First-principles data

A neutral Nb-on-W antisite in NbWSe2Te2 in P-6m2 (24-atom cell) was studied in LDA (remark: doubtful: the average over energy may be far from the value at the Fermi level itself, and can even change the other way), where its near-Fermi-level density of states (DOS, window half-width ≈ 0.4 eV) equals 0.639 states/eV per atom.
Within LDA, WVS2Se2 in P3m1 is found to have a near-Fermi-level density of states (DOS, window half-width ≈ 0.4 eV) of 0.384 states/eV per atom, a spin polarization near the Fermi level of -9.48 % and a maximum spin magnetic moment on a single atom of 0.451 Bohr magnetons.
A germanium-for-arsenic substitution (Ge_As) in CuPt-type GaAs0.5Sb0.5 (1-in-7 replacement) was studied in BLYP (remark: doubtful), where its near-Fermi-level density of states (DOS, window half-width ≈ 0.4 eV) equals 0.137 states/eV per atom.
Within PBEsol, a mercury-for-aluminum substitution (Hg_Al) in ThAl4C4 in I4/m (1-in-12 replacement) is found to have a near-Fermi-level density of states (DOS, window half-width ≈ 0.4 eV) of 0.282 states/eV per atom.
Within PBE, a cadmium-for-aluminum substitution (Cd_Al) in FeSi-type PtAl (1-in-16 replacement) (remark: doubtful) is found to have a near-Fermi-level density of states (DOS, window half-width ≈ 0.4 eV) of 0.249 states/eV per atom.
Within PBEsol, Sn substituting for Ga (site 3 of 4) in Ga4PbSi in R3m (25% Sn) is found to have a near-Fermi-level density of states (DOS, window half-width ≈ 0.4 eV) of 0.462 states/eV per atom.
Within PBEsol, L12 Pd3Fe in Pm-3m is found to have a near-Fermi-level density of states (DOS, window half-width ≈ 0.4 eV) of 0.985 states/eV per atom, a spin polarization near the Fermi level of -43.43 % and a maximum spin magnetic moment on a single atom of 3.315 Bohr magnetons. As measured, it has an ordered moment of 2.72 μB (Cu3Au type, for Fe, ordered state).
Within PBEsol, a neutral vacancy on the nitrogen sublattice (V_N) (site 8 of 8) in TaW7N8 in Pm (supercell of 32 atoms) is found to have a near-Fermi-level density of states (DOS, window half-width ≈ 0.4 eV) of 0.420 states/eV per atom.
A carbon-for-nitrogen substitution (C_N) (site 3 of 6) in HfZr4TiN6 in Cm (1-in-18 replacement) was studied in PBE, where its near-Fermi-level density of states (DOS, window half-width ≈ 0.4 eV) equals 0.297 states/eV per atom.
Sn7C in P-43m was studied in PBE, where its near-Fermi-level density of states (DOS, window half-width ≈ 0.4 eV) equals 0.376 states/eV per atom.
In2GaAl3As6 in C2/m was studied in r2SCAN, where its near-Fermi-level density of states (DOS, window half-width ≈ 0.4 eV) equals 0.319 states/eV per atom.
Sb substituting for Si (site 3 of 3) in Ti3Ta2Si3 in Ama2 (1 in 12) was studied in PBEsol, where its near-Fermi-level density of states (DOS, window half-width ≈ 0.4 eV) equals 0.756 states/eV per atom.